Computed values

With r2SCAN+rVV10, we obtain for WPtS4 (P2/m) (at 1.5 GPa) a near-Fermi-level density of states (DOS, window half-width ≈ 0.2 eV) of 0.428 states/eV per atom.
With AM05, we obtain for Li₆LaYAs₄ (P2/m, #10) (remark: doubtful: it includes the strain energy of another functional's geometry) an enthalpy of formation of -1.0 eV per atom.
Calculations on GeBi₃SbS₇ (P3m1, #156) with HSE03 yield a computed lowest direct band-gap energy E_dir of 0.894 eV.
Calculations on In₅Al₂N₇ (R-3m, #166) with RPBE (remark: doubtful: it includes the strain energy of another functional's geometry) yield an enthalpy of formation of 0.0 eV per atom.
Calculations on CoCu (P-6m2, #187) with PBE+SOC yield a near-Fermi-level density of states (DOS, window half-width ≈ 0.2 eV) of 1.011 states/eV per atom, a mean carrier speed at the Fermi energy of 2.903 10⁵ m/s and a maximum local spin moment of 1.611 μ_B.
With DFT-PBEsol, we obtain for MgLa₂TiO₆ (P2₁/c, #14) (+2.25% [010]/[100] shear strain) an electron band mass of 2.03 m₀.
With PET-OMat-S (machine-learned potential), we obtain for L12 PtNi3 (Pm-3m) (at 4 GPa) (remark: without LO-TO splitting) a highest-frequency Γ mode without LO–TO splitting of 266 cm⁻¹.
Calculations on TaW (Cmmm, #65) (+1.2% (001) biaxial strain) with DFT-PBEsol yield an atomic volume of 17 Å³/atom.
Calculations on SnSiO₄ (Cmmm, #65) (-0.5% uniaxial deformation along [100]) with PBE+D3 yield an atomic volume of 10 Å³/atom.
Calculations on rock-salt ZnO (Fm-3m) with GW (G₀W₀@PBE) yield a computed energy gap of 2.2 eV. Experiment gives ZnO (P63mc) a band gap of 3.3 eV (298 K).
With DFT-PBEsol, we obtain for RuLiGa₂ (Fm-3m, #225) a compression modulus of 132 GPa.
Calculations on SnZnPF (P4/mmm, #123) with DFT-r2SCAN yield a compression modulus of 53 GPa.
With PET-MAD-S 1.6+D3(BJ) (machine-learned potential), we obtain for Ge₃SiO₈ (P2/m, #10) ((100)-plane biaxial strain: +2%, cell clamped out of plane) a ΔE vs. the undeformed cell of 13.76 meV/atom and an average in-plane stress (tensile positive) of 11.96 GPa.
Calculations on GaAl₂B₂N₅ (R3m, #160) with DFT-PBEsol yield a hole effective mass mh* harmonically averaged over directions of 0.680 m₀.
Calculations on Fe₄Pt₃Pd (Cmmm, #65) (+1% (010) biaxial strain) with DFT-PBE yield a computed energy gap of 0.0 eV.
With HSEsol, we obtain for Au2InGaO4 (C2/m) a computed lowest direct band-gap energy E_dir of 1.167 eV.